ordered Mg₀.₃₇₅Cd₀.₁₂₅Zn₀.₅S (space group P3m1) / DFT-PBEsol / ΔH_f: -1.01 eV atom⁻¹
ScHfN (space group P-6m2) / PET-OMAD-S (machine-learned potential) / ΔH_f: -1.37 eV atom⁻¹
ZrVCSi (space group P-3m1) / PET-OMAD-S (machine-learned potential) / ΔH_f: -0.67 eV atom⁻¹
BeCdZn3Se5 (space group Imm2) / DFT (r2SCAN) / ΔH_f: -0.82 eV atom⁻¹
Sc₂Se₂Te (space group Immm) / DFT-PBEsol / ΔH_f: -1.53 eV atom⁻¹
La₃Ag (space group P4/mmm) / rMS-RPBEl (remark: doubtful: it includes the strain energy of another functional's geometry) / ΔH_f: -0.13 eV atom⁻¹
CsRb3K2Tl2Te4 (space group Pm) / PET-OMat-S (machine-learned potential) / ΔH_f: -0.82 eV atom⁻¹
Hg₃Al₃S₃I₂Br (space group P31m) / DFT-PBEsol / ΔH_f: -0.66 eV atom⁻¹
Ni₅GeAl (space group P4/mmm) / DFT (r2SCAN) / ΔH_f: -0.15 eV atom⁻¹
In2GaAl2P5 (space group I-4m2) / PET-MAD-S 1.6 (machine-learned potential) / ΔH_f: -0.53 eV atom⁻¹
Fr₂AsIBr₄ (space group I4mm) / MS0 / ΔH_f: -1.25 eV atom⁻¹
Ti₆Ga₂O (space group P-3m1) / r2SCAN+D3(BJ) / ΔH_f: -1.01 eV atom⁻¹
BaZn₂SnGe (space group Imm2) / hybrid DFT (HSE06) (remark: doubtful: it includes the strain energy of another functional's geometry) / ΔH_f: -0.35 eV atom⁻¹
Ti₃MoAl₂ (space group P-3m1) / MS-PBEl / ΔH_f: -0.39 eV atom⁻¹
Cd2Hg2SSe3 (space group P3m1) / hybrid DFT (HSE06) / ΔH_f: -0.53 eV atom⁻¹
InGeS₃ (space group P-31m) / r2SCAN+rVV10 / ΔH_f: -0.58 eV atom⁻¹
ordered PtGe₀.₅Si₀.₅ (space group Fm-3m) / DFT (r2SCAN) / ΔH_f: -0.06 eV atom⁻¹
CsVI₃ (space group P6₃/mmc) / SCAN+rVV10 (remark: not the ground state) / ΔH_f: -1.45 eV atom⁻¹
Pb4S3O5 (space group P1) / GAM (remark: doubtful: it includes the strain energy of another functional's geometry) / ΔH_f: -0.21 eV atom⁻¹
YZrN₂ (space group P4/mmm) / OFR2 / ΔH_f: -1.96 eV atom⁻¹
HfWN2 (space group P-6m2) / PET-OMAD-S (machine-learned potential) / ΔH_f: -0.93 eV atom⁻¹
La₂Rh₃Zn (space group R-3m) / DFT-PBEsol / ΔH_f: -0.68 eV atom⁻¹
ZrTiPd (space group P4/nmm) / SCAN (remark: doubtful: it includes the strain energy of another functional's geometry) / ΔH_f: -0.52 eV atom⁻¹
SrMg3S4 (space group Cmmm) / PBEsol+D3 / ΔH_f: -1.78 eV atom⁻¹
In₅NP₃As (space group Imm2) / DFT (LDA) (remark: doubtful: it includes the strain energy of another functional's geometry) / ΔH_f: -0.11 eV atom⁻¹
MnPtO₄ (space group I4₁md) / DFT-PBEsol / ΔH_f: -1.15 eV atom⁻¹
Ca₂LaTaO₆ (space group R-3) / DFT (LDA) (remark: doubtful: it includes the strain energy of another functional's geometry) / ΔH_f: -3.48 eV atom⁻¹
HfV3N4 (space group I4/mmm) / DFT (r2SCAN) / ΔH_f: -1.27 eV atom⁻¹
Ti₂MnIr₂CuGa₂ (space group P-4m2) / MACE-MPA-0 (machine-learned potential) / ΔH_f: -0.55 eV atom⁻¹
K₂Pt₃Se₄ (space group Fmmm) / rev-vdW-DF2 / ΔH_f: -0.59 eV atom⁻¹
KTaF₆ (space group P4₂/mcm) / DFT (r2SCAN) / ΔH_f: -3.51 eV atom⁻¹
ZrPdGeSi (space group Pmn21) / optPBE-vdW / ΔH_f: -0.50 eV atom⁻¹